r²SCAN run on rutile GeO2 (P42/mnm) doped with Nb on 6.25% of the Ge sites (2.2×10²¹ cm⁻³), neutral dopants on a regular lattice, r2SCAN cell of the dopant-free crystal (remark: not checked against measurements) finished: ⟨Δa/a⟩ expected on full cell relaxation = 0.619 %, c-axis strain ε_c for an unconstrained cell = 1.025 %, strain normal to the c axis if the cell were allowed to relax = 0.415 %, doping-induced linear strain coefficient β (ε = βN) = 2.76 Å3, computed band gap change due to dopant-induced lattice strain alone = -0.285 eV
r²SCAN run on In-substituted AlN (P63mc, Al-site dopant fraction 2.78%, dopant concentration 1.3×10²¹ cm⁻³), neutral dopants on a regular lattice, r2SCAN cell of the dopant-free crystal (remark: not checked against measurements) finished: ⟨Δa/a⟩ expected on full cell relaxation = 0.408 %, c-axis strain ε_c for an unconstrained cell = 0.465 %, strain normal to the c axis if the cell were allowed to relax = 0.379 %, doping-induced linear strain coefficient β (ε = βN) = 3.06 Å3, computed band gap change due to dopant-induced lattice strain alone = -0.107 eV
r²SCAN run on F-43m ZnSe host with arsenic incorporated at 3.12% of the selenium lattice positions (6.9×10²⁰ cm⁻³), neutral dopants on a regular lattice, r2SCAN cell of the dopant-free crystal (remark: not checked against measurements) finished: ⟨Δa/a⟩ expected on full cell relaxation = -0.014 %, doping-induced linear strain coefficient β (ε = βN) = -0.20 Å3, computed band gap change due to dopant-induced lattice strain alone = 0.002 eV
r²SCAN run on MgZnO2 (Pmc21) with 12.5% of the Zn sites occupied by Sb (2.6×10²¹ cm⁻³), ordered alloy, periodic array of neutral dopants, at the undoped r2SCAN lattice, site symmetry m (remark: not checked against measurements; the host is distorted throughout the cell; another form is close in energy, and other methods may prefer it) finished: ⟨Δa/a⟩ expected on full cell relaxation = 0.970 %, strain along the a axis on full cell relaxation = -0.800 %, b-axis strain for a fully relaxed cell = 1.528 %, c-axis strain ε_c for an unconstrained cell = 2.182 %, doping-induced linear strain coefficient β (ε = βN) = 3.66 Å3, computed band gap change due to dopant-induced lattice strain alone = -0.144 eV
r²SCAN run on Mo_Zn-doped MgZnO2 (Pmc2_1, 3.12% of Zn sites, 6.6×10^20 cm^-3), ordered alloy, periodic array of neutral dopants, at the undoped r2SCAN lattice, site symmetry 1 (remark: not checked against measurements; another form is close in energy, and other methods may prefer it) finished: ⟨Δa/a⟩ expected on full cell relaxation = 0.177 %, strain along the a axis on full cell relaxation = 0.589 %, b-axis strain for a fully relaxed cell = 0.345 %, c-axis strain ε_c for an unconstrained cell = -0.403 %, doping-induced linear strain coefficient β (ε = βN) = 2.67 Å3, computed band gap change due to dopant-induced lattice strain alone = -0.003 eV
r²SCAN run on ZnSe (F-43m) at 6.25% Cu occupancy of the Zn site (1.4×10²¹ Cu atoms per cm³), neutral dopants on a regular lattice, r2SCAN cell of the dopant-free crystal (remark: not checked against measurements) finished: ⟨Δa/a⟩ expected on full cell relaxation = -0.267 %, doping-induced linear strain coefficient β (ε = βN) = -1.94 Å3, computed band gap change due to dopant-induced lattice strain alone = 0.034 eV
r²SCAN run on ZnO (P63mc) with Ge on 2.08% of the Zn sites (8.8×10²⁰ cm⁻³), periodic array of neutral dopants, at the undoped r2SCAN lattice, site symmetry 3m (remark: not checked against measurements) finished: ⟨Δa/a⟩ expected on full cell relaxation = 0.208 %
r²SCAN run on AlAs (F-43m) at 6.25% Se occupancy of the As site (1.4×10²¹ Se atoms per cm³), neutral dopants on a regular lattice, r2SCAN cell of the dopant-free crystal (remark: not checked against measurements) finished: ⟨Δa/a⟩ expected on full cell relaxation = -0.072 %, doping-induced linear strain coefficient β (ε = βN) = -0.53 Å3, computed band gap change due to dopant-induced lattice strain alone = -0.003 eV
r²SCAN run on Ca-substituted GaN (P63mc, Ga-site dopant fraction 6.25%, dopant concentration 2.7×10²¹ cm⁻³), neutral dopants on a regular lattice, r2SCAN cell of the dopant-free crystal (remark: not checked against measurements) finished: ⟨Δa/a⟩ expected on full cell relaxation = 1.006 %, c-axis strain ε_c for an unconstrained cell = 1.008 %, strain normal to the c axis if the cell were allowed to relax = 1.005 %, doping-induced linear strain coefficient β (ε = βN) = 3.66 Å3, computed band gap change due to dopant-induced lattice strain alone = -0.203 eV
r²SCAN run on F-43m ZnSe host with aluminum incorporated at 3.12% of the zinc lattice positions (6.9×10²⁰ cm⁻³), neutral dopants on a regular lattice, r2SCAN cell of the dopant-free crystal (remark: not checked against measurements; rough, as the carriers share unlike valleys) finished: ⟨Δa/a⟩ expected on full cell relaxation = 0.303 %, doping-induced linear strain coefficient β (ε = βN) = 4.41 Å3, computed band gap change due to dopant-induced lattice strain alone = -0.039 eV
r²SCAN run on F-43m GaAs host with aluminum incorporated at 1.56% of the gallium lattice positions (3.4×10²⁰ cm⁻³), neutral dopants on a regular lattice, r2SCAN cell of the dopant-free crystal finished: ⟨Δa/a⟩ expected on full cell relaxation = 0.002 %, doping-induced linear strain coefficient β (ε = βN) = 0.06 Å3
r²SCAN run on InAlP2 (P-4m2) at a substitutional C doping level of 1.4×10²¹/cm³ (12.5% of In positions), ordered alloy, periodic array of neutral dopants, at the undoped r2SCAN lattice, site symmetry m (remark: not checked against measurements; another form is close in energy, and other methods may prefer it) finished: ⟨Δa/a⟩ expected on full cell relaxation = -1.247 %, c-axis strain ε_c for an unconstrained cell = -1.438 %, strain normal to the c axis if the cell were allowed to relax = -1.152 %, doping-induced linear strain coefficient β (ε = βN) = -9.16 Å3, computed band gap change due to dopant-induced lattice strain alone = -0.055 eV
r²SCAN run on BAs (F-43m) at 3.12% O occupancy of the As site (1.1×10²¹ O atoms per cm³), periodic array of neutral dopants, at the undoped r2SCAN lattice, site symmetry mm2 (remark: not checked against measurements; another form is close in energy, and other methods may prefer it) finished: ⟨Δa/a⟩ expected on full cell relaxation = -0.089 %, doping-induced linear strain coefficient β (ε = βN) = -0.78 Å3, computed band gap change due to dopant-induced lattice strain alone = -0.003 eV